DFT results

We ran optB86b-vdW on rhombohedral HgCd4S5 [R3m, No. 160] and found that its net spin moment is 0.00 μB/atom.
When InAl2As3 [Cc] is calculated with r2SCAN+rVV10, the net spin moment is 0.00 μB/atom.
When monoclinic Bi3InSe6 [Pm, No. 6] is calculated with r2SCAN+rVV10, the net spin moment is 0.00 μB/atom.
When Ca16Zr15WO48 [P-1] is calculated with GGA-PBEsol (remark: the magnetic order is undecided), the net spin moment is 0.03 μB/atom.